r2SCAN+rVV10 run on amorphous SiO2 with 4.1 OH per nm², band of the C-C stretch of CH3 bonded to C (mixed with the rock of CH3 bonded to C; the higher in wavenumber of 2 such; 2 modes per cell) at the reacting site after the step O-H* + SiMe3(NEt2) → O-SiMe2(NEt2)* + CH4, 1.5 nm² cell (remark: not checked against measurements; one small patch, and a learned potential made the glass; the product may have lower forms) finished: infrared intensity (per cell, field normal to the surface) = 3.7 km/mol